PBEsol run on boron-doped wurtzite Al0.67Sc0.33N (2.08% of cation sites), stress-free, one quasi-random Al31Sc16BN48 cell (remark: not checked against measurements) finished: lattice constant a = 3.269 Å, lattice constant c = 4.936 Å
rev-vdW-DF2//r²SCAN+rVV10 run on clean Cu(111) surface, reaction [C2H5O]* + Ru(EtCp)2 → EtCp* + [C2H5O]Ru(EtCp) (Ru(EtCp)2 = bis(ethylcyclopentadienyl)ruthenium) at a full inhibitor layer of ethanol (bound by EtOH → C2H5O* + ½ H2; 4.7 per nm²), 1.48 nm² cell (remark: not checked against measurements; from a constrained structure, not a true saddle) finished: transition-state energy (relative to the separated reactants) = 1.83 eV, activation barrier (from the adsorbed state) = 2.34 eV
PBEsol (partly with r²SCAN force constants) + T-matrix and Boltzmann transport run on MgO in Fm-3m, interstitial F, charge -1, no free-carrier scattering (remark: the same calculation in r2SCAN missed its lab check on dopants that give free carriers; the defect's scattering is probably a little low; may not be converged in the phonon mesh) finished: lattice thermal conductivity at 300 K (1e17 defects/cm³) = 54.2 W/(m K), lattice thermal conductivity at 300 K (1e18 defects/cm³) = 53.7 W/(m K), lattice thermal conductivity at 300 K (1e19 defects/cm³) = 50.2 W/(m K), lattice thermal conductivity at 300 K (1e20 defects/cm³) = 35.6 W/(m K), lattice thermal conductivity at 300 K (1e21 defects/cm³) = 15.4 W/(m K)
HSE06 + a hydrogenic model with r²SCAN's band mass run on beta-gallium oxide in C2/m, interstitial hydrogen (H_i) (remark: a lower state may be missing; the host's gap may be too narrow) finished: transition level above valence band (+1/0) = 4.19 eV, transition level below conduction band (+1/0) = 0.03 eV
r²SCAN+rVV10//rev-vdW-DF2 run on H* on Mo(110) with 6.8 pre-adsorbed N* per nm², 1.75 nm² cell (remark: the same calculation in rev-vdW-DF2 missed its lab check on clean surfaces; the clean surface's cell may differ in width) finished: change in adsorption energy from the clean surface (positive if weaker) = 0.15 eV
HSE06 on r²SCAN+rVV10 geometries run on Zn+Mo co-substituted GaN in the zinc blende structure (cation site fractions: Zn 12.5%, Mo 4.17%), stress-free, one quasi-random Ga40Zn6Mo2N48 cell (remark: this method missed its lab check) finished: calculated band gap (counting any defect levels) = 1.3 eV
scalar-relativistic LDA run on isolated neutral S–Ca atom pair, lowest electronic state found, classical scattering by the repulsive part of the potential, by centre-of-mass energy (remark: not checked against measurements) finished: momentum-transfer cross section (at 100 eV) = 3.31 Å², momentum-transfer cross section (at 300 eV) = 1.94 Å², momentum-transfer cross section (at 1000 eV) = 0.860 Å², momentum-transfer cross section (at 3000 eV) = 0.375 Å²
rev-vdW-DF2 run on one Ti-for-Si substitution 1.5 Å deep in IrSi(011) with Si termination, axes b < a < c (remark: this method missed its lab check on pure metals; a whole plane shifted sideways, so it may depend on the slab's size; reference state: a whole plane shifted sideways, so it may depend on the slab's size) finished: segregation energy (from the like site 4.5 Å deep, negative if this site is favored) = 0.09 eV
HSE06 ΔSCF on r²SCAN+rVV10 geometries run on Si(100)(2×1) with 0.5 ML OH and 0.5 ML H paired on each dimer, with OH confined to one side of the row, O atom (in a molecule with no bond to the surface; bonded to H and C; donating an H bond to O) of intact adsorbed acetic acid, coverage 0.85 per nm² (remark: not checked against measurements; at best metastable, as a reacted form is lower) finished: core-level O 1s binding-energy shift (relative to O bonded to H and C in gaseous AcOH) = -2.04 eV
r²SCAN+rVV10 run on initially clean, siloxane-capped alpha-quartz SiO2(0001) after adsorption of 7.0 × 10¹⁴ HF molecules/cm², 1.44 nm² cell (remark: a rebuilt layer, which a real surface needn't reach; from a provisional projection) finished: mean H-O ICOHP (added H bonded to 1 O) = -9.24 eV, mean H-O bond order ICOBI (added H bonded to 1 O) = 0.76
PBE0-D3(BJ)//ωB97X-D3(BJ) run on gaseous SiOCl2, name: dichlorooxosilicon finished: vertical ionization energy = 11.07 eV, adiabatic ionization energy = 10.52 eV
LDA run on polar o-HfO2 with 6.25% of the cations replaced by Ce, (111) film at 0% biaxial strain, one quasi-random Hf30Ce2O64 cell (remark: not checked against measurements) finished: lattice constant a = 5.196 Å, lattice constant b = 5.011 Å, lattice constant c = 5.031 Å
r²SCAN run on LuRhIn in Pnma, r2SCAN structure, axes b < a < c finished: ballistic conductance per area (across the (001) plane) = 0.262 ×10¹⁵ S/m², ballistic conductance per area (across the (100) plane) = 0.407 ×10¹⁵ S/m², ballistic conductance per area (across the (010) plane) = 0.557 ×10¹⁵ S/m², ballistic conductance per area (across the (110) plane) = 0.535 ×10¹⁵ S/m², ballistic conductance per area (across the (101) plane) = 0.360 ×10¹⁵ S/m², ballistic conductance per area (across the (011) plane) = 0.514 ×10¹⁵ S/m²
LAK on r²SCAN geometries run on amorphous In-Zn oxide (In:Zn = 5:1), Zn atom (neighbours O at 1.82, 1.91, 1.99 and 2.25 Å; nearest metal Zn at 2.88 Å; 2.77 Å from the defect) at interstitial H (charge +1; as a hydroxyl; nearest metals Zn at 2.6 Å, In at 2.7 Å, Zn at 2.8 Å, In at 2.9 Å and In at 3.2 Å) (remark: such values missed their lab check; a learned potential made the glass) finished: quadrupole coupling C_Q of ⁶⁷Zn = -38.5 MHz, field-gradient asymmetry η = 0.87
B2GP-PLYP-D3(BJ)//ωB97X-D3(BJ) run on the gas-phase dissociative electron attachment e⁻ + PCl2(NCO) → PCl(NCO) + Cl⁻ (remark: not checked against measurements) finished: thermochemical threshold energy at 0 K = -0.31 eV
r²SCAN-D4//ωB97X-D3(BJ) run on gaseous HfHF, name: fluorohydridohafnium finished: electronic energy of the triplet relative to the singlet = 0.19 eV